Calculated properties

Within DFT (PBEsol), Mo65O35 in amorphous form (amorphized by a melt-quench cycle) (remark: a learned potential made the glass) is found to have a mass density of 8.59 g/cm^3.
Within r2SCAN+rVV10, wurtzite-structure AlN containing 16.7 at.% zinc and 8.33 at.% vanadium relative to total cations (zero pressure, one Al36Zn8V4N48 SQS) is found to have a mass density of 3.840 g/cm^3.
Within r2SCAN+rVV10, monoclinic HfO2, space group P21/c, with Al on 6.25% and Nb on 6.25% of cation sites (in-plane lattice fixed to the polar phase's (001) plane at -2% biaxial strain, most stable orientation of this phase, one Hf28Al2Nb2O64 special quasirandom structure) is found to have a mass density of 9.871 g/cm^3 and an effective frequency of the polar lattice vibrations of 356 1/cm.
cation-codoped polar orthorhombic Hf0.5Zr0.5O2 containing Sc (6.25% of cation sites) and Ta (6.25% of cation sites) (zero pressure, one Hf14Zr14Sc2Ta2O64 SQS) was studied in r2SCAN+rVV10, where its mass density equals 8.194 g/cm^3 and its effective frequency of the polar lattice vibrations equals 310 1/cm.
Within r2SCAN+rVV10, t-ZrO2 (space group P42/nmc) co-doped with 6.25% Y and 3.12% Ge on cation sites plus 1.56% compensating V_O per O site (zero pressure, one Zr29Y2GeO63 SQS) is found to have a mass density of 6.028 g/cm^3 and an effective frequency of the polar lattice vibrations of 249 1/cm.
Within r2SCAN+rVV10, t-ZrO2 (space group P42/nmc) with uncompensated vacancies on 1.56% of the O sublattice (Zr32O63 cell, energetically most favorable orientation of this phase when held to the polar phase's (111) plane at 0% equibiaxial strain) is found to have a mass density of 6.067 g/cm^3 and an effective frequency of the polar lattice vibrations of 210 1/cm.
Within DFT (PBEsol), randomly distributed substitutional O on N sites in cubic hafnium mononitride in Fm-3m, cubic (5.8 defects per 100 lattice sites, i.e. 12% of the N sublattice) is found to have a ρ of 14.1 g/cm^3 and a volumetric strain with respect to the ideal crystal with an equal number of sites (error bar of at least 0.5 percentage points) of 0.1 %.
HfO2 with the monoclinic P21/c structure, Gd acceptors on 6.25% of the cation sublattice, O-site vacancies (1.56%) providing charge compensation (in-plane lattice fixed to the polar phase's (001) plane at +3% biaxial strain, most stable orientation of this phase, one Hf30Gd2O63 special quasirandom structure) was studied in r2SCAN+rVV10, where its mass density equals 9.799 g/cm^3 and its effective frequency of the polar lattice vibrations equals 331 1/cm.
Within r2SCAN+rVV10, t-ZrO2:La (P42/nmc) with 12.5% La on the cation sublattice and 3.12% charge-compensating V_O on the O sublattice (in-plane lattice fixed to the polar phase's (001) plane at -2% biaxial strain, most stable orientation of this phase, one Zr28La4O62 special quasirandom structure) (remark: the tetragonal cell is distorted, and is tetragonal only on average) is found to have a mass density of 6.214 g/cm^3 and an effective frequency of the polar lattice vibrations of 239 1/cm.
Within r2SCAN+rVV10, Ce-doped monoclinic ZrO2 (P21/c) with 6.25% of cation sites substituted (in-plane lattice fixed to the polar phase's (111) plane at +2% biaxial strain, most stable orientation of this phase, one Zr30Ce2O64 special quasirandom structure) is found to have a mass density of 6.092 g/cm^3 and an effective frequency of the polar lattice vibrations of 329 1/cm.
Mo54Si36O10 in amorphous form (amorphized by a melt-quench cycle) was studied in DFT (PBEsol) (remark: a learned potential made the glass), where its mass density equals 7.52 g/cm^3.
tetragonal (P42/nmc) Hf0.5Zr0.5O2 doped with 6.25 at.% Ce (cation basis) (in-plane lattice fixed to the polar phase's (111) plane at 0% biaxial strain, most stable orientation of this phase, one Hf15Zr15Ce2O64 special quasirandom structure) was studied in r2SCAN+rVV10, where its mass density equals 8.226 g/cm^3 and its effective frequency of the polar lattice vibrations equals 177 1/cm.
Within r2SCAN+rVV10, wurtzite Ga0.75Sc0.25N with In on 16.7% of the cation sites (stress-free, one quasi-random Ga28Sc12In8N48 cell) is found to have a mass density of 5.584 g/cm^3, an effective polar phonon frequency perpendicular to c of 525 1/cm and an effective IR-active phonon frequency for E ∥ c of 471 1/cm.
Within r2SCAN+rVV10, La-doped polar orthorhombic (Pca2_1) HfO2 with La on 6.25% of cation sites, compensating vacancies on 1.56% and uncompensated vacancies on 1.56% of the O sites (zero pressure, one Hf30La2O62 SQS) is found to have a mass density of 10.217 g/cm^3 and an effective frequency of the polar lattice vibrations of 299 1/cm.
the Mo2Cl10 crystal (3 formula units per primitive cell of the C2/m molecular crystal) was studied in rev-vdW-DF2 (remark: the crystal's electronic state is unsure), where its ρ equals 3.036 g/cm^3 and its length of the crystallographic unique axis equals 17.556 Å.
In-substituted wurtzite AlN (8.33% of all cation sites) with substitution limited to every second c-plane cation layer (fully relaxed Al44In4N48 supercell) was studied in r2SCAN+rVV10, where its mass density equals 3.734 g/cm^3, its effective polar phonon frequency perpendicular to c equals 654 1/cm and its effective IR-active phonon frequency for E ∥ c equals 604 1/cm.
Hf0.5Zr0.5O2 with the monoclinic P21/c structure, Sb acceptors on 6.25% of the cation sublattice, O-site vacancies (1.56%) providing charge compensation (zero pressure, one Hf15Zr15Sb2O63 SQS) was studied in r2SCAN+rVV10, where its mass density equals 7.868 g/cm^3 and its effective frequency of the polar lattice vibrations equals 334 1/cm.
W36Si24N40 in amorphous form (amorphized by a melt-quench cycle) was studied in DFT (PBEsol) (remark: a learned potential made the glass), where its mass density equals 10.3 g/cm^3.
Al lattice sites left vacant at random in tetragonal titanium trialuminide in I4/mmm, tetragonal (D0_22 phase, defects on 8% of Al sites, or 6.2 per 100 total sites) was studied in DFT (PBEsol), where its ρ equals 3.30 g/cm^3 and its volumetric strain with respect to the ideal crystal with an equal number of sites (error bar of at least 0.5 percentage points) equals -1.3 %.
Within DFT (PBEsol), randomly distributed substitutional Ni on Al sites in trigonal Ni2Al3 intermetallic in P-3m1, trigonal (3.0 defects per 100 lattice sites, i.e. 5% of the Al sublattice) is found to have a ρ of 5.04 g/cm^3 and a volumetric strain with respect to the ideal crystal with an equal number of sites (error bar of at least 0.5 percentage points) of -0.5 %.
Within rev-vdW-DF2, solid In2(OtBu)6 (molecular crystal, space group P-1, 1 formula unit per primitive cell, an ordered model of a disordered crystal) is found to have a ρ of 1.448 g/cm^3 and a lowest Γ-point optical phonon wavenumber of 33 1/cm.
Within DFT (PBEsol), Al lattice sites left vacant at random in tetragonal titanium monoaluminide in P4/mmm, tetragonal (11.8 defects per 100 lattice sites, i.e. 24% of the Al sublattice) (remark: the lattice partly rebuilt itself on relaxing; a cell changed shape, which a film might not allow) is found to have a ρ of 3.92 g/cm^3 and a volumetric strain with respect to the ideal crystal with an equal number of sites (error bar of at least 0.5 percentage points) of -8.1 %.
Within r2SCAN+rVV10, ZrO2:Y (tetragonal P42/nmc, 6.25 cat.% Y, compensating V_O at 1.56% of O sites, dopants sequentially filling adjacent cation planes ⊥ polar-phase c axis) (fully relaxed Zr30Y2O63 supercell) is found to have a mass density of 6.040 g/cm^3 and an effective frequency of the polar lattice vibrations of 228 1/cm.
monoclinic (P21/c) ZrO2 with Al on 12.5% of the cation sites and W on 6.25% of the cation sites (stress-free, one quasi-random Zr26Al4W2O64 cell) was studied in r2SCAN+rVV10, where its mass density equals 5.864 g/cm^3 and its effective frequency of the polar lattice vibrations equals 322 1/cm.
Within rev-vdW-DF2, solid Ca(tmeda)(C2H12B2N)2 (C2H12B2N has SMILES [BH3-][N+]([BH3-])(C)C) (molecular crystal, space group P21/c, 4 formula units per primitive cell) is found to have a ρ of 0.993 g/cm^3 and a length of the crystallographic unique axis of 14.801 Å.
Within r2SCAN+rVV10, polar orthorhombic HfO2 (space group 29) with a cation-site Sn fraction of 6.25% (film orientation (111), +2% biaxial strain, Hf30Sn2O64 simulation cell, one quasi-random structure) is found to have a mass density of 10.120 g/cm^3 and an effective frequency of the polar lattice vibrations of 286 1/cm.
Within rev-vdW-DF2, solid In(CH2SiMe3)3 (CH2SiMe3 has SMILES C[Si](C)(C)[CH2-]) (molecular crystal, space group P-1, 2 formula units per primitive cell) is found to have a ρ of 1.351 g/cm^3 and a lowest Γ-point optical phonon wavenumber of 38 1/cm.
dual cation-doped m-Hf0.5Zr0.5O2 (P21/c) with La on 6.25% and Sc on 6.25% of cation sites and charge-compensating vacancies on 3.12% of O sites (zero pressure, one Hf14Zr14La2Sc2O62 SQS) was studied in r2SCAN+rVV10, where its mass density equals 7.592 g/cm^3 and its effective frequency of the polar lattice vibrations equals 326 1/cm.
Within r2SCAN+rVV10, wurtzite ZnO doped with Li on 8.33% of cation sites and charge-compensated by vacancies on 4.17% of the O sites (zero pressure, one Zn44Li4O46 SQS) is found to have a mass density of 5.365 g/cm^3, an effective polar phonon frequency perpendicular to c of 402 1/cm and an effective IR-active phonon frequency for E ∥ c of 388 1/cm.
Within rev-vdW-DF2, solid Al2(C9H10NO)2(Me)4 (C9H10NO has SMILES [O-]C1CCCc2cccnc21) (molecular crystal, space group C2, 1 formula unit per primitive cell, an ordered model of a disordered crystal) is found to have a ρ of 1.267 g/cm^3 and a length of the crystallographic unique axis of 8.070 Å.
Within r2SCAN+rVV10, polar orthorhombic (Pca21) Hf0.5Zr0.5O2 with Sr on 3.12% of the cation sites and compensating vacancies on 1.56% of the O sites ((111) film at -1% biaxial strain, one quasi-random Zr16Hf15SrO63 cell) is found to have a mass density of 8.135 g/cm^3 and an effective frequency of the polar lattice vibrations of 310 1/cm.
Within r2SCAN+rVV10, wurtzite-structure GaN containing 8.33 at.% magnesium and 8.33 at.% zirconium relative to total cations (film orientation (0001), -2% biaxial strain, Ga40Mg4Zr4N48 simulation cell, one quasi-random structure) is found to have a mass density of 5.938 g/cm^3, an effective polar phonon frequency perpendicular to c of 564 1/cm and an effective IR-active phonon frequency for E ∥ c of 508 1/cm.